First-principles data

With DFT (PBEsol), we obtain for ordered AlP0.5As0.25Sb0.25 (space group Pmm2) an enthalpy of formation of -0.39 eV atom⁻¹.